Simulation summary

Q: What does r2SCAN+rVV10 give for K2AgYBr6 (P21/c)?
A: The band centre from the valence band top (filled shells, Br 4p) is -1.82 eV.

Q: What does r2SCAN give for Li3Ag2NpS6 (C2/m)?
A: The states at the Fermi level per eV per atom of its element (Ag 4d) is 0.27, the states at the Fermi level per eV per atom of its element (Np 6d) is 0.025, the states at the Fermi level per eV per atom of its element (Np 5f) is 0.34 and the states at the Fermi level per eV per atom of its element (S 3p) is 0.32.

Q: What does r2SCAN give for BaSrPd3P3 (Immm)?
A: The states at the Fermi level per eV per atom of its element (Ba 5d) is 0.19, the states at the Fermi level per eV per atom of its element (Sr 4d) is 0.19, the states at the Fermi level per eV per atom of its element (Pd 4d) is 0.24 and the states at the Fermi level per eV per atom of its element (P 3p) is 0.32.

Task: estimate the r2SCAN result for MnCoPtGa (F-43m).
Answer: states at Fermi level with spin-orbit coupling 0.26 per eV per atom